DFT results

Compound, Symmetry, System, Functional, Remark, Result
La2BiTe, R-3m, "P substituting for Te, 1 in 7", r2SCAN+SOC, doubtful: it includes the strain energy of another functional's geometry, energy of substitution 0.10 eV
Rh3Ni, "Fmmm, No. 69", -, HSE06, doubtful, volume per atom 13.2 Å3/atom
Ta6Mo, "R-3m, No. 166", -, r2SCAN, -, cell length a 4.650 Å; cell parameter along the c axis 19.81 Å
NiCu2Zn3, "P4/mmm, No. 123", "(110) surface, d_slab = 5.6 Å", LDA, -, surface energy γ 2.27 J/m^2
LiSrHTa2O7, "Ama2, No. 40", "Ru_{Ta} center (6-fold site), 25% Ru doping", r2SCAN+D3(BJ)-ATM, "doubtful: the moment doesn't fit the electron count, so bands are partly filled on this k-mesh", net μ_spin per cell 2.875 Bohr magnetons; largest atomic spin magnetic moment 1.627 Bohr magnetons
Sc5Sb4Se, "Immm, No. 71", "(001) surface, d_slab = 10.1 Å", PBEsol, -, electron work function 4.01 eV
Au2LiPO4, "I-4, No. 82", -, r2SCAN, -, density of states within about 0.4 eV of the Fermi energy 0.386 states/eV per atom
Sc3In7, "P-1, No. 2", -, WC, -, density of states within about 0.4 eV of the Fermi energy 0.540 states/eV per atom
La2YSb2, P4/mbm, "Ga substituting for Sb, 1 in 16", HSE06, -, energy of substitution 1.33 eV
SrLa4Te5, "I4/mmm, No. 139", "neutral Vac_{Te} center (next to 2 La and 4 Sr), 30 atoms/cell", N12, -, density of states within about 0.4 eV of the Fermi energy 1.143 states/eV per atom
ZrTiS2Se2, P2/m, -, rev-vdW-DF2, -, enthalpy of formation -1.42 eV/atom
LiCoC4O4, P-43m, "B substituting for C, 6.25% B", HSE06, doubtful, calculated largest energy gap near the Fermi level 2.352 eV
TiNiGe2, "P4/nmm, No. 129", "(100) surface, d_slab = 11.0 Å", HSE06, -, electron work function 4.40 eV
WCr2, -, "(001) surface slab, thickness ≈ 13 Å", WC, doubtful, calculated electronic band gap 0.00 eV
Ni2CuIn2, "P3m1, No. 156", -, LDA, doubtful: it includes the strain energy of another functional's geometry, enthalpy of formation -0.05 eV/atom
GeP, R-3m, "sheet, 1 layer", optB86b-vdW, doubtful: it includes the strain energy of another functional's geometry, enthalpy of formation 0.10 eV/atom
orthorhombic yttrium nickelate, -, -, r2SCAN+rVV10, -, volume per atom 10.4 Å3/atom
Co2Se3, -, "(0001) film, about 10 Å thick, with Fe for the outermost Co", OFR2, "doubtful: the cells may differ in a second way, such as a distortion that only some of them made, so their differences needn't come from the stated change", density of states within about 0.2 eV of the Fermi energy 0.465 states/eV per atom
CdAt2, "R-3m, No. 166", -, r2SCAN+D3(BJ), -, average electron effective mass 0.14 m₀
La6IrP2Se3, "P-1, No. 2", "neutral H_{i} center, relative to the pure elements, supercell of 36 atoms", r2SCAN+SOC, doubtful: it includes the strain energy of another functional's geometry, ΔEf -0.53 eV
FePd2Se2, "Ibam, No. 72", -, r2SCAN, doubtful: it includes the strain energy of another functional's geometry, enthalpy of formation -0.20 eV/atom
Y7Pd2S2, "Imm2, No. 44", "(010) surface, d_slab = 22.3 Å", HSE06, doubtful: it includes the strain energy of another functional's geometry, surface energy γ 1.41 J/m^2
Sc2In2Ga3N7, "Cm, No. 8", -, PBEsol, -, average electron effective mass 0.18 m₀
SrLaY2Co, "P4/mmm, No. 123", -, r2SCAN, -, cell length a 5.548 Å; cell parameter along the c axis 5.350 Å
YHSe2, -, atomically thin sheet, PBEsol, -, calculated largest energy gap near the Fermi level 1.572 eV; calculated energy gap between occupied and unoccupied states 1.572 eV
Hf4ZrC5, "I4/m, No. 87", "(001) surface, d_slab = 9.2 Å", HSE06, doubtful: it includes the strain energy of another functional's geometry, surface energy γ 1.86 J/m^2
CsAlH2, Cmcm, -, HSE06, -, calculated electronic band gap 1.40 eV
In4AlP2As3, "Cm, No. 8", "neutral Vac_{In} center (site 1 of 4), relative to the pure elements, supercell of 30 atoms", LDA, doubtful: it includes the strain energy of another functional's geometry, ΔEf 4.31 eV
VWSn, "I4/mmm, No. 139", "(101) surface, d_slab = 6.2 Å", HISS, doubtful: it includes the strain energy of another functional's geometry, surface energy γ 2.17 J/m^2
α′-Ag3In, -, "(311) surface, d_slab = 6.2 Å", r2SCAN, -, average nearest-neighbor distance ⟨dNN⟩ 2.850 Å; z_max − z_min of the slab's atomic positions 5.060 Å; shortest interatomic distance 2.831 Å
BaRuIrAs2, -, "(100) surface slab, thickness ≈ 8 Å", PBEsol, -, cell length a 4.091 Å; unit-cell edge length b 12.47 Å; average nearest-neighbor distance ⟨dNN⟩ 2.575 Å; distance between the outermost atomic planes 6.931 Å
Hf2MoGe2, "P4/mbm, No. 127", -, r2SCAN, -, volume per atom 17.3 Å3/atom